Calculations on CuCoP in F-43m with rev-vdW-DF2 yield an atomic volume of 12 Å³/atom.